DFT results

| Formula | Space group | Case | Functional | Remark | Result |
|---|---|---|---|---|---|
| CoPt3Ni2 | P4/mmm | (110) facet, 3.8 Å thick film | PET-OMat-S (machine-learned potential) | - | surface energy 2.10 J/m2 |
| Ga3PAs2 | Imm2 | (010) facet, 12.0 Å thick film | DFT-PBE | - | ionization energy 4.99 eV |
| CaPbMg4S6O24 | P-3 | - | hybrid DFT (HSE06) | - | theoretical band gap 6.57 eV |
| Mn2CoPd | P4/mmm | - | PET-OMat-S (machine-learned potential) | - | volume 13.5 Å³/atom |
| P-AuBr | - | two-dimensional (2D) nanosheet, 2 layers thick | HSE06@PBE | - | theoretical band gap 2.59 eV |
| In2Ga4P3Sb3 | Pmm2 | Cd-on-In substitution (Cd_In), 1/4 substitution | DFT-PBEsol | - | density of states within about 0.4 eV of the Fermi level 0.103 states/eV per atom |
| PtCuAl4 | P4/mmm | (101) surface, 6.7 Å film | DFT-PBEsol | - | mean distance to the nearest neighbour 2.455 Å; distance between the film's outermost nuclei 4.833 Å; shortest distance between two atoms 2.438 Å |
| MgSn2Br6 | P-31m | neutral Mg-on-Sn antisite, 27-atom cell, from the pure elements | DFT (LDA) | - | formation energy -2.21 eV |
| SiGe5N8 | Pm | neutral Ge vacancy (V_Ge) (site 4 of 5), 28 atoms/cell | rSCAN | - | net spin moment of the cell 3.999 μB; largest spin moment on one atom 0.785 μB |
| Mn2CuSn | Ama2 | - | DFT (LDA) | - | net magnetic moment 0.99 μB/atom |
| SnO2 | P3221 | (0001) facet, 8.5 Å thick film | DFT-PBE | - | mean distance to the nearest neighbour 1.973 Å; distance between the film's outermost nuclei 6.090 Å; shortest distance between two atoms 1.937 Å |
| Ga3P2As | Imm2 | (010) facet, 17.8 Å thick film | DFT-PBE | - | electron affinity 4.12 eV |
| cuprite-type Ag2O | - | (111) facet, 8.2 Å thick film | DFT-PBEsol | - | electron affinity 4.56 eV |
| TiMo3N2 | Imm2 | - | DFT-PBEsol | - | bulk modulus 287 GPa |
| AlBN2 | R3m | (11-20) facet, 7.2 Å thick film | DFT (LDA) | doubtful: it includes the strain energy of another functional's geometry | surface energy 1.90 J/m2 |
| Hf3NbC4 | R-3m | (11-20) facet, 8.1 Å thick film | DFT-PBE | - | work function 3.61 eV |